DFT results

Compound & Space group & Method & σ/τ (undoped, 300 K) [×10¹⁸ per Ω m s] & σ/τ (undoped, 600 K) [×10¹⁸ per Ω m s] & σ/τ (undoped, 900 K) [×10¹⁸ per Ω m s] \\
\hline
BiTe$_2$ & C2/m, no. 12 & HSE06 + spin-orbit coupling & 0.068 & 0.78 & 2.5 \\